DFT results

According to r²SCAN+rVV10, Dy4SnTe3 (I4/mmm) has a shear modulus of 38 GPa and a Young's modulus of elasticity of 97 GPa.
At the r²SCAN+DMFT at 600 K with a fixed double counting, paramagnetic, with an assumed rate for phonons level, Ta3Mn2 (P4/mmm) (remark: with mostly assumed scattering) shows a ρ(T = 600 K) calculated within DMFT of 34 μΩ cm and a DMFT thermopower in the paramagnetic state at 600 K of 9 uV/K.
According to r²SCAN, the (110) surface of Sc3IrC4 (C2/m) has a workfunction of 3.6 eV.
At the r²SCAN+U level, CaCu3Fe2Sb2O12 (Pn-3) shows a density of 6.10 g cm⁻³ and an E_hull (compound itself excluded from the hull) of 9 meV per atom.